{"compound": "Fe12NdErP7", "space_group": "P-6", "method": "PBE", "a-axis lattice constant [Å]": 8.979, "unit-cell edge length c [Å]": 3.658}